{"formula": "amorphous SiO2 surface with OH at an areal density of 4.1 nm⁻²", "case": "O atom (in C8H11O2Si; bonded to C and Si) of the adsorbed product of the step O-H* + SiPh(OMe)3 → O-SiPh(OMe)2* + MeOH, at a coverage of 0.69/nm²", "xc": "r²SCAN ΔSCF on r²SCAN+rVV10 geometries", "remark": "its lab check passed, but had no case like this; one small patch, and a learned potential made the glass; the surface is metastable, as it has a lower form; the product may have lower forms", "O 1s binding energy (referenced to the vacuum level of the adsorbate-free surface, calibrated to one measured line) [eV]": 538.15, "O 1s binding energy shift relative to the substrate peak [eV]": -0.06, "O 1s BE shift from the substrate line (initial-state part only) [eV]": -0.27, "O 1s XPS shift due to final-state effects, measured from the substrate's own peak [eV]": 0.21}
{"formula": "amorphous HfO2 with 6.7 OH per nm²", "case": "O atom (in CO2; bonded to C, and to Hf of the surface) of reacted CO2 (turned into CHO3 (with OH from the slab, on Hf)), coverage 0.84 per nm²", "xc": "HSE06 ΔSCF on r²SCAN+rVV10 geometries", "remark": "its lab check passed, but had no case like this; one small patch, and a learned potential made the glass; other products may be lower", "O 1s binding energy (referenced to the vacuum level of the adsorbate-free surface, calibrated to one measured line) [eV]": 536.27, "O 1s binding energy shift relative to the substrate peak [eV]": 1.92}